Computed values

Sr₃Sc₄O₉ (R3, No. 146); r²SCAN; mass density 4.45 g/cm^3; E_hull (compound itself excluded from the hull) 39 meV atom⁻¹; energy of cohesion 6.47 eV per atom